According to PBEsol on r²SCAN+rVV10 geometries, BaTiO3 (perovskite, 8 f.u. cell, 4 Na in place of Ba, 4 Ta in place of Ti) (one quasi-random cell, stress-free, space group Cc, pseudocubic axes a ≤ b ≤ c) (remark: not checked against measurements) has an avg. Ba Born effective charge (BEC, aa component) of 2.71 e, a mean Born charge of barium in the b direction of 2.69 e, an average c-axis Born charge of barium of 2.69 e, an avg. Na Born effective charge (BEC, aa component) of 1.16 e, a mean Born charge of sodium in the b direction of 1.18 e and an average c-axis Born charge of sodium of 1.18 e.
According to harmonic transition-state theory on RPBE//rev-vdW-DF2, the reaction Al(N(CH3)2)3* → Al(N(CH3)2)2* + N(CH3)2* on Al/Sc-terminated Al3Sc(111) precovered with 2.0 acac per nm² (2.03 nm² cell, acac: acetylacetonate) (remark: the layer rearranges into a higher form than its reference, and a lower one may exist; may be too fast, as any rise to the separated fragments isn't counted; the reactant is unbound in this method, so this means little) has a log10 of the forward rate constant in s⁻¹ at 200 °C of 5.3, a log10 of the forward rate constant in s⁻¹ at 300 °C of 6.6 and a log10 of the forward rate constant in s⁻¹ at 400 °C of 7.6.